DFT results

| crystal | case | theory | remark | result |
|---|---|---|---|---|
| ordinary Si–O bond in the vicinity of the interface of amorphous SiO2 on amorphous InGaZnO4 | 0.1 Å into the amorphous InGaZnO4 from interface 2, total charge 0, reaction: Si-O + H2O → Si-OH + H-O | HSE06 hybrid DFT | one path at one site in one model; the products have a lower arrangement; not checked against measurements | reverse reaction barrier 1.04 eV; ΔE = E_final − E_initial 0.47 eV |
| gas-phase reaction Ta(iPr)Cl4 → TaCl4 + iPr | - | PBE0-D3(BJ) | - | Ta-C bond length to the leaving ligand in the reactant 2.143 Å; total WMBO to the leaving ligand 0.89; relaxed force constant of the bond that breaks 184 N/m; total Bader charge of the departing ligand in the reactant complex -0.29 e; De to unrelaxed fragments 311 kJ mol⁻¹ |
| an antiparallel bilayer of HfS2 in AbC AcB stacking | under a vertical pressure of 8 GPa, sites lettered from the bottom, anions in capitals | rev-vdW-DF2 with spin-orbit coupling | not checked against measurements | electrostatic potential offset Δφ of the upper layer relative to the lower (averaged over atomic positions) -3.8 mV |
| β-Si3N4(0001), surface coverage 6.0 NH2 nm⁻² and 6.0 NH nm⁻² | reaction N-SiH2(NEt2)* + H → N-SiH2* + HNEt2 (ligand's removal by a hydrogen atom; following N-H* + SiH2(NEt2)2 → N-SiH2(NEt2)* + HNEt2; the grafted Si is bonded to one NH of the surface), surface cell area 1.50 nm² | r²SCAN+rVV10 | not checked against measurements | reactant adsorption energy (negative if bound) -0.06 eV; reaction energy from separated reactants to separated products -0.11 eV |